MoReS3Se, sheet, +1.5% uniaxial strain along a shortest lattice vector; DFT (PBEsol); in-plane transverse strain -0.216 %
HfVSe2Te2, free-standing 2D crystal, uniaxial strain of +1% parallel to the shortest primitive vector; DFT (PBE); in-plane transverse strain -0.293 %
HfZrO3Te, free-standing 2D crystal, uniaxial strain of +1% parallel to the shortest primitive vector; DFT (PBEsol); in-plane transverse strain -0.145 %
SnGeS2Se2, sheet, +1% uniaxial strain along a shortest lattice vector; DFT (r2SCAN); in-plane transverse strain -0.269 %
W2S3Se, free-standing 2D crystal, uniaxial strain of +0.5% parallel to the shortest primitive vector; DFT (PBEsol); in-plane transverse strain -0.100 %
MoVS4, free-standing 2D crystal, uniaxial strain ε_yy = +1%, y in-plane and ⊥ shortest lattice vector; DFT (PBEsol); in-plane transverse strain -0.225 %
Mo3S4Te2, free-standing 2D crystal, uniaxial strain of -1.6% parallel to the shortest primitive vector; DFT (PBEsol); in-plane transverse strain 0.337 %
In4TeSeS2, free-standing 2D crystal, uniaxial strain ε_yy = -2%, y in-plane and ⊥ shortest lattice vector; DFT (r2SCAN); in-plane transverse strain 0.596 %
GaAsP2, free-standing 2D crystal, uniaxial strain of +0.75% parallel to the shortest primitive vector; DFT (PBE); in-plane transverse strain -0.176 %
MgFeClBr3, free-standing 2D crystal, uniaxial strain ε_yy = +2%, y in-plane and ⊥ shortest lattice vector; DFT (PBEsol); in-plane transverse strain -0.483 %
Ge2SeTe, free-standing 2D crystal, uniaxial strain ε_yy = +2%, y in-plane and ⊥ shortest lattice vector; r²SCAN+rVV10; in-plane transverse strain -0.777 %
BiSb3Se2Te4, free-standing 2D crystal, uniaxial strain of +0.5% parallel to the shortest primitive vector; DFT (PBEsol); in-plane transverse strain -0.120 %
HfSn2SSe5, sheet, +0.5% uniaxial strain along a shortest lattice vector; DFT (PBE); in-plane transverse strain -0.132 %
Hf2Se3S, free-standing 2D crystal, uniaxial strain of -1.6% parallel to the shortest primitive vector; DFT (PBEsol); in-plane transverse strain 0.303 %
GeBiSbTe4, free-standing 2D crystal, uniaxial strain of +1.5% parallel to the shortest primitive vector; DFT (PBEsol); in-plane transverse strain -0.358 %
Sb2O2ClBr, free-standing 2D crystal, uniaxial strain ε_yy = +2.4%, y in-plane and ⊥ shortest lattice vector; DFT (PBEsol); in-plane transverse strain -1.106 %
WSeTe, free-standing 2D crystal, uniaxial strain ε_yy = -1%, y in-plane and ⊥ shortest lattice vector; DFT (PBEsol); in-plane transverse strain 0.168 %
In2GaSe2S, free-standing 2D crystal, uniaxial strain of -1.5% parallel to the shortest primitive vector; DFT (PBEsol); in-plane transverse strain 0.412 %
VSnSe4, sheet, -1% uniaxial strain along a shortest lattice vector; DFT (PBEsol); in-plane transverse strain 0.319 %
Hf3Zr2S10, free-standing 2D crystal, uniaxial strain of +0.5% parallel to the shortest primitive vector; DFT (r2SCAN); in-plane transverse strain -0.093 %
SnCdSe2, free-standing 2D crystal, uniaxial strain of +1.5% parallel to the shortest primitive vector; DFT (r2SCAN); in-plane transverse strain -0.150 %
WMoSe3Te, free-standing 2D crystal, uniaxial strain ε_yy = -0.75%, y in-plane and ⊥ shortest lattice vector; DFT (PBE); in-plane transverse strain 0.151 %
HfSnS4, sheet, +1.5% uniaxial strain along a shortest lattice vector; DFT (PBEsol); in-plane transverse strain -0.374 %
BiSb5Te9, free-standing 2D crystal, uniaxial strain of +1% parallel to the shortest primitive vector; DFT (PBE); in-plane transverse strain -0.238 %
GaTe, free-standing 2D crystal, uniaxial strain ε_yy = +4%, y in-plane and ⊥ shortest lattice vector; DFT (PBEsol); in-plane transverse strain -0.710 %
ZrSnS2Se2, free-standing 2D crystal, uniaxial strain of -2% parallel to the shortest primitive vector; DFT (PBEsol); in-plane transverse strain 0.500 %
HfTiSe2Te2, sheet, +1.5% uniaxial strain along a shortest lattice vector; DFT (PBE); in-plane transverse strain -0.321 %
CoC2N2S2, sheet, +1.5% uniaxial strain in its plane, at right angles to a shortest lattice vector; DFT (PBE); in-plane transverse strain -0.329 %
WMo3O12, free-standing 2D crystal, uniaxial strain ε_yy = +1%, y in-plane and ⊥ shortest lattice vector; DFT (r2SCAN); in-plane transverse strain -0.094 %
LiCuBr2, sheet, -0.5% uniaxial strain in its plane, at right angles to a shortest lattice vector; DFT (PBE) (remark: doubtful); in-plane transverse strain 0.031 %
BiInSe3, free-standing 2D crystal, uniaxial strain ε_yy = +3.6%, y in-plane and ⊥ shortest lattice vector; DFT (PBE); in-plane transverse strain -1.154 %
WMoS4, free-standing 2D crystal, uniaxial strain of +0.8% parallel to the shortest primitive vector; DFT (PBEsol); in-plane transverse strain -0.177 %